Computed values

Sn6Ge3Si in R3m (+1.6% biaxial strain in the (0001) plane, other dimensions held) was studied in GGA-PBE, where its mean distance to the nearest neighbour equals 2.707 Å, its shortest distance from Sn to its first shell of neighbours equals 2.637 Å and its longest distance from Sn to its first shell of neighbours equals 2.892 Å. Within rev-vdW-DF2, super-tetragonal BiFeO₃ (+3% biaxial (001) strain at constant perpendicular cell length) is found to have a mean distance to the nearest neighbour of 2.011 Å, a shortest distance from Fe to its first shell of neighbours of 1.838 Å and a longest distance from Fe to its first shell of neighbours of 2.019 Å. MoReS2Te2 in Imm2 (+2% biaxial strain in the (010) plane, other dimensions held) was studied in r²SCAN, where its mean distance to the nearest neighbour equals 2.507 Å, its shortest distance from Re to its first shell of neighbours equals 2.344 Å and its longest distance from Re to its first shell of neighbours equals 2.354 Å. Within GGA-PBEsol, BaSrTa2O6 in P4/mmm (+1.6% uniaxial strain along [100], other dimensions held) is found to have a mean distance to the nearest neighbour of 2.194 Å, a shortest distance from Ta to its first shell of neighbours of 2.000 Å and a longest distance from Ta to its first shell of neighbours of 2.059 Å. Within rev-vdW-DF2, ScGe2SbTe5 in P3m1 (+3% biaxial strain in the (0001) plane, other dimensions held) is found to have a mean distance to the nearest neighbour of 2.977 Å, a shortest distance from Te to its first shell of neighbours of 2.914 Å and a longest distance from Te to its first shell of neighbours of 3.292 Å. monoclinic Ni₃Cu₃Sn₂ in Pm (+4.5% [010]/[001] shear strain) was studied in GGA-PBEsol, where its mean distance to the nearest neighbour equals 2.544 Å, its shortest distance from Sn to its first shell of neighbours equals 2.576 Å and its longest distance from Sn to its first shell of neighbours equals 2.736 Å. tetragonal MgLa₆Al in P4/mmm (uniaxial strain ∥ [001]: +3%, transverse dimensions constant) was studied in GGA-PBEsol, where its mean distance to the nearest neighbour equals 3.488 Å, its shortest distance from Mg to its first shell of neighbours equals 3.501 Å and its longest distance from Mg to its first shell of neighbours equals 3.625 Å. monoclinic Zr₂TiSnTe₈ in P2/m (uniaxial strain ∥ [100]: +3%, transverse dimensions constant) was studied in PBE+D3(BJ), where its mean distance to the nearest neighbour equals 2.826 Å, its shortest distance from Te to its first shell of neighbours equals 2.750 Å and its longest distance from Te to its first shell of neighbours equals 3.054 Å. trigonal Pt₅SSe₅Te₄ in P3m1 (-3% biaxial (0001) strain at constant perpendicular cell length) was studied in PBE+D3(BJ), where its mean distance to the nearest neighbour equals 2.544 Å, its shortest distance from Pt to its first shell of neighbours equals 2.468 Å and its longest distance from Pt to its first shell of neighbours equals 2.617 Å. Within GGA-PBE, hexagonal AlCu in P6₃/mmc (at the lattice parameters of SnCu) is found to have a mean distance to the nearest neighbour of 2.636 Å and a mean distance from the Al site to its 6 nearest neighbours of 2.737 Å. Within LDA, ScInN2 in P4/mmm (+1% uniaxial strain along [001], other dimensions held) is found to have a mean distance to the nearest neighbour of 2.253 Å, a shortest distance from N to its first shell of neighbours of 2.253 Å and a longest distance from N to its first shell of neighbours of 2.303 Å. orthorhombic Ga₃AsSb₂ in Imm2 was studied in GGA-PBE, where its mean distance to the nearest neighbour equals 2.567 Å, its lattice constant a equals 4.295 Å, its lattice constant b equals 12.87 Å, its lattice constant c equals 6.052 Å and its mean distance from the Ga site to its 4 nearest neighbours equals 2.628 Å.